{"formula": "hydroxylated (-111) face of monoclinic-phase HfO2 bearing 2.3 terminal and 2.3 bridging OH groups per square nanometer", "case": "N atom (bonded to H, and to O and 2 Hf of the surface) of intact adsorbed NH, coverage 0.76 per nm²", "xc": "PBEsol ΔSCF on r2SCAN+rVV10 geometries", "remark": "its lab check passed, but had no case like this", "core-level N 1s binding energy (from the vacuum level of the adsorbate-free surface, calibrated to one measured line) [eV]": 404.53}
{"formula": "β-Si3N4(0001) surface with 6.0 OH and 6.0 NH groups per nm²", "case": "N atom (in C16H40N4Ta, which has no bond to the surface; bonded to 2 C and Ta; one of 2 alike) of reacted Ta(NtBu)(NEt2)3 (turned into C16H40N4Ta (with H from the slab, with no bond to the surface)), coverage 0.67 per nm²", "xc": "PBEsol ΔSCF on r2SCAN+rVV10 geometries", "remark": "its lab check passed, but had no case like this; the surface is metastable, as it has a lower form; other products may be lower", "core-level N 1s binding energy (from the vacuum level of the adsorbate-free surface, calibrated to one measured line) [eV]": 404.09, "core-level N 1s binding-energy shift (relative to the substrate's own line) [eV]": 1.17}